Computed values

compound	symmetry	case	functional	typical distance from Zn to the nearest Zn [Å]	typical distance from Zn to the nearest W [Å]	typical distance from W to the nearest W [Å]
W	Im-3m	randomly placed Zn atoms on W sites, 6.0 per 100 lattice sites	GGA-PBEsol	3.21	2.72	2.69